Simulation summary

* Hf3InCN (space group P-3m1): DFT-r2SCAN states at the Fermi level per eV per atom of its element (Hf 5d) 0.47, states at the Fermi level per eV per atom of its element (In 5s) 0.020, states at the Fermi level per eV per atom of its element (In 5p) 0.13, states at the Fermi level per eV per atom of its element (C 2p) 0.033, states at the Fermi level per eV per atom of its element (N 2p) 0.12
* ScTe4 (scandium telluride) (space group No. 124): r2SCAN+rVV10 states at the Fermi level per eV per atom of its element (Sc 3d) 0.32, states at the Fermi level per eV per atom of its element (Te 5s) 0.015, states at the Fermi level per eV per atom of its element (Te 5p) 0.34